Density: theory against experiment

sinkankasite MnAl(HPO4)2(OH)·6H2O. Calculations give 2.31 g/cm³ with r2SCAN+U+rVV10. Experiment gives 2.25 g/cm³ (sinkankasite, triclinic, calculated from X-ray cell).

EuHgGeSe4 (Ama2). Calculations give 6.54 g/cm³ with r2SCAN+rVV10. Measurements give 6.606 g/cm³ (orthorhombic, calculated from X-ray cell).

CsErZnSe3 (Cmcm). Calculations give 5.76 g/cm³ with HSEsol, 5.55 g/cm³ with DFT-r2SCAN and 5.73 g/cm³ with r2SCAN+rVV10. Measurements give 5.66 g/cm³ (orthorhombic, 153 K, X-ray density from lattice parameters).

orthorhombic FeGaO3 (Pna21). Calculations give 5.55 g/cm³ with DFT-r2SCAN, 5.51 g/cm³ with r2SCAN+U and 5.54 g/cm³ with DFT-HSE06. Experiment gives 5.53 g/cm³ (orthorhombic, single crystal, X-ray density, Ga(2-x)Fe(x)O3 with x near 1, X-ray diffraction) and 5330 kg/m³, or 5.33 g/cm³.

tetragonal Fe2B (I4/mcm). Calculations give 7.544 g/cm³ with DFT-PBE, 7.41 g/cm³ with DFT-r2SCAN, 7.762 g/cm³ with DFT-PBEsol and 7.75 g/cm³ with revTPSS. Experiment gives 7.43 g/cm³, 7.32 g/cm³ (tetragonal) and 7.3 g/cm³ (tetragonal).

orthorhombic langbeinite-type K2Cd2(SO4)3. Calculations give 3.67 g/cm³ with DFT-r2SCAN. Experiment gives 3.7 g/cm³ (orthorhombic, single crystal).

Li2CrO4·2H2O (P212121). Calculations give 2.2 g/cm³ with DFT-r2SCAN. Experiment gives 2.15 g/cm³ (298 K) and 2.149 g/cm³ (orthorhombic, from specific gravity).

MoAl4 (Cm). Calculations give 4.3 g/cm³ with r2SCAN+rVV10, 4.28 g/cm³ with DFT-PBEsol and 4.28 g/cm³ with DFT-r2SCAN. Experiment gives 4.287 g/cm³ (X-ray).

NaTl-type NaIn. Calculations give 4.66 g/cm³ with DFT-r2SCAN, 4.683 g/cm³ with DFT-PBEsol, 4.408 g/cm³ with DFT-PBE and 4.76 g/cm³ with r2SCAN+rVV10. In the lab it is 4.7 g/cm³ (B32).

Tm(OH)3 (P63/m). Calculations give 6.36 g/cm³ with optB86b-vdW. Experiment gives 6.28 g/cm³.

diamond cubic Si. Calculations give 2.28 g/cm³ with LAK, 2.31 g/cm³ with DFT-r2SCAN, 2.352 g/cm³ with DFT (LDA), 2.28 g/cm³ with DFT-PBE, 2.325 g/cm³ with DFT-PBEsol, 2.38 g/cm³ with HSE06+D3, 2.32 g/cm³ with DFT-HSE06 and 2.32 g/cm³ with r2SCAN+rVV10. In the lab it is 2.328 g/cm³ (cubic, 300 K), 2.329 g/cm³ (diamond, 300 K), 2.3 g/cm³ (bulk) and 2.3283 g/cm³ (293 K).

Ni3Sn2S2 (R-3m). Calculations give 6.72 g/cm³ with DFT-PBE. Experiment gives 6.97 g/cm³ (rhombohedral, calculated from X-ray cell).